First-principles data

formula & space group & case & theory & theoretical bandgap [eV] \\
\hline
Na2TaNbO6 & Pmm2 & 1 + 1 superlattice & HSE06@PBE & 4.03 \\
ordered Na$_{0.5}$Li$_{0.5}$Ta$_{0.5}$Nb$_{0.5}$O$_3$ & #146 & superlattice period 1 + 1 & GW (G0W0 from PBE) & 4.75 \\
HCdOCl & P63mc & - & GW (G0W0 from PBE) & 4.36 \\
Al$_3$Ga$_3$P$_2$As$_2$Sb$_2$ & #6 & superlattice period 1 + 1 & hybrid DFT (HSE06) & 0.76 \\
InGaNAs & #25 & - & BLYP & 0.00 \\
ordered RbLiSe$_{0.5}$S$_{0.5}$ & #25 & superlattice period 3 + 3 & PBE+D3(BJ) & 2.52 \\
ordered ZnTe$_{0.25}$S$_{0.25}$Se$_{0.5}$ & #156 & superlattice period 3 + 3 & HSE06@PBE & 1.20 \\
LiTaS$_3$ & #161 & - & PBE0@PBE & 1.94 \\
PbBr$_2$ & - & two-dimensional crystal, two monolayers stacked with a 180° twist, bromine above lead & HSE06@PBE & 3.53 \\
Cu$_2$ScGaO$_4$ & #164 & superlattice period 1 + 1 & hybrid DFT (HSE06) & 2.57 \\
FeCoNi & P3m1 & - & DFT (LDA) & 0.00 \\
Ni$_2$BC & #51 & superlattice period 1 + 1 & DFT (PBE) & 0.00 \\